{"formula": "IrZn8", "sg": "I4/mmm", "case": "(100) surface, 16.3 Å film", "xc": "HSE06", "work function φ [eV]": 3.93}
{"formula": "Cu4 Ni1 Pt4", "case": "(001) thin film, film thickness ~7 Å, plane indexed on the ordered lattice, Ag replacing the outermost Cu atoms", "xc": "r2SCAN", "work function φ [eV]": 4.90}
{"formula": "TaFe2Pt", "sg": "I-4m2", "case": "(100) surface, 3.7 Å film", "xc": "optB88-vdW", "work function φ [eV]": 4.21}
{"formula": "B2 VRu", "sg": "Pm-3m", "case": "(110) surface, 10.5 Å film", "xc": "HSE12s", "work function φ [eV]": 4.64}
{"formula": "Al1 Fe2 La1 O6", "sg": "Imm2", "case": "(100)-oriented surface, d_slab = 11.1 Å", "xc": "PBEsol", "remark": "doubtful", "work function φ [eV]": 5.37}
{"formula": "Bi1 Co1 Cu1 In1", "sg": "Pmc2_1", "case": "(010)-oriented surface, d_slab = 5.5 Å", "xc": "BEEF-vdW", "work function φ [eV]": 4.50}
{"formula": "ThAsS", "sg": "P4/nmm", "case": "(100) surface, 9.9 Å film", "xc": "r²SCAN+SOC", "work function φ [eV]": 4.09}
{"formula": "As1 U1", "sg": "Pm-3m", "case": "(110)-oriented surface, d_slab = 14.6 Å", "xc": "MS1", "work function φ [eV]": 3.46}
{"formula": "Fe4Pt2Pd2Ni", "sg": "C2/m", "case": "(100) surface, 21.5 Å film", "xc": "r2SCAN", "work function φ [eV]": 4.43}
{"formula": "P1 S1 U1", "sg": "P4/nmm", "case": "(100)-oriented surface, d_slab = 14.8 Å", "xc": "HSE06", "remark": "doubtful", "work function φ [eV]": 3.70}
{"formula": "Ge3 Rh5", "sg": "Pbam", "case": "(100)-oriented surface, d_slab = 8.1 Å", "xc": "r²SCAN+D3(BJ)-ATM", "work function φ [eV]": 4.52}
{"formula": "Al1 Ga1 Zn2 Zr2", "case": "(11-20) thin film, thickness ≈ 8 Å", "xc": "AM05", "work function φ [eV]": 3.99}
{"formula": "Hf3 Se8 Sn1", "sg": "P2/m", "case": "ultrathin sheet, 2L", "xc": "optB86b-vdW", "work function φ [eV]": 5.87}
{"formula": "N5 Ta1 Y4", "sg": "I4", "case": "(110)-oriented surface, d_slab = 10.5 Å", "xc": "HSE06", "work function φ [eV]": 2.55}
{"formula": "PdNb2S2Se4", "sg": "C2/m", "case": "sheet, 2 layers", "xc": "r²SCAN+rVV10", "work function φ [eV]": 5.48}
{"formula": "CrAl", "sg": "P4/nmm", "case": "(001) surface, 11.6 Å film", "xc": "PBEsol", "work function φ [eV]": 3.44}
{"formula": "Ni8 Ta5", "sg": "R-3m", "case": "(10-11)-oriented surface, d_slab = 8.1 Å", "xc": "r2SCAN", "work function φ [eV]": 4.58}
{"formula": "Ca2Cu2Sn", "sg": "C2/c", "case": "(100) surface, 14.1 Å film", "xc": "HSE06", "work function φ [eV]": 2.50}
{"formula": "Cu1 Mg4 Zn1", "sg": "I422", "case": "(100)-oriented surface, d_slab = 16.4 Å", "xc": "PBEsol+D3(BJ)", "work function φ [eV]": 3.54}
{"formula": "Al4 Ga1 Pt1", "sg": "I4_1/amd", "case": "(110)-oriented surface, d_slab = 8.4 Å", "xc": "r2SCAN", "work function φ [eV]": 4.57}
{"formula": "Co1 Ge1 Mn1", "sg": "P6_3/mmc", "case": "(10-10)-oriented surface, d_slab = 13.9 Å", "xc": "PBEsol", "work function φ [eV]": 4.81}
{"formula": "Cu2 Mo1 Ni1", "sg": "P4mm", "case": "(110)-oriented surface, d_slab = 5.5 Å", "xc": "PBEsol", "work function φ [eV]": 4.56}
{"formula": "Al5 La1 Ni2", "sg": "Immm", "case": "(010)-oriented surface, d_slab = 14.0 Å", "xc": "PBEsol", "work function φ [eV]": 4.04}
{"formula": "Rh1 Sr1 Zn1", "sg": "P4/nmm", "case": "(100)-oriented surface, d_slab = 11.2 Å", "xc": "AM05", "work function φ [eV]": 2.14}
{"formula": "In1 Pd3", "sg": "P6_3/mmc", "case": "(0001)-oriented surface, d_slab = 9.1 Å", "xc": "r²SCAN+SOC", "work function φ [eV]": 4.81}
{"formula": "Cu1 Ga1 Zn3", "sg": "Cmcm", "case": "(010)-oriented surface, d_slab = 11.5 Å", "xc": "optPBE-vdW", "work function φ [eV]": 4.31}
{"formula": "La2 Pd2 Pt1", "sg": "Immm", "case": "(010)-oriented surface, d_slab = 13.3 Å", "xc": "r2SCAN", "work function φ [eV]": 3.44}
{"formula": "Al1 Ni1 Rh2", "sg": "Fm-3m", "case": "(110)-oriented surface, d_slab = 10.4 Å", "xc": "LDA", "work function φ [eV]": 5.21}
{"formula": "ordered Sn0.5Ge3.5C", "sg": "I-4m2", "case": "(100)-oriented surface, d_slab = 3.7 Å", "xc": "HISS", "remark": "doubtful", "work function φ [eV]": 4.20}
{"formula": "Pd5 Se4", "sg": "P2_1/c", "case": "(100)-oriented surface, d_slab = 12.9 Å", "xc": "HSE06", "work function φ [eV]": 5.42}
{"formula": "Sc5PS4", "sg": "Immm", "case": "(001) surface, 9.1 Å film", "xc": "r2SCAN", "work function φ [eV]": 2.95}
{"formula": "Ge1 Sb1 Te3", "case": "ultrathin sheet", "xc": "r2SCAN", "remark": "doubtful", "work function φ [eV]": 5.01}